Computed values

[PBEsol] FrInSe2 in R-3m: conduction-band effective mass = 0.10 m0
[HSE06] CaGeAs2 in I-42d: conduction-band effective mass = 0.42 m0
[PBEsol] ordered Sc0.625Ga0.375N in R-3m: conduction-band effective mass = 0.43 m0
[r²SCAN] YSc2InN4 in P4/mmm: conduction-band effective mass = 0.13 m0
[r²SCAN] Ca2In4SO7 in R3m: conduction-band effective mass = 0.29 m0
[r²SCAN] CsAuTeSe2 in C2/c: conduction-band effective mass = 0.40 m0
[PBEsol] Zr2SSeTe2 in R3m (remark: doubtful: the gap is so narrow that the bands may be inverted): conduction-band effective mass = 0.76 m0
[PBEsol] CaLaNO in R3m: conduction-band effective mass = 0.60 m0
[TM] Bi4Sb2S3 in P-3m1: conduction-band effective mass = 0.11 m0
[r²SCAN] Sc2C3N6 in C2/m: conduction-band effective mass = 0.85 m0
[HISS+SOC] CsRbOsO4 in I-4 (remark: doubtful): conduction-band effective mass = 3.16 m0
[rVV10] HfSnS4 in C2/c: conduction-band effective mass = 0.68 m0
[N12] NaAuPbTe2 in P2/c: conduction-band effective mass = 0.30 m0
[rVV10] InAlO3 in Cmc2_1: conduction-band effective mass = 0.28 m0
[HISS] PbZn4Se3Te2 in R3m: conduction-band effective mass = 0.80 m0
[HSE06] KLiAgVTe4 in I-4: conduction-band effective mass = 0.49 m0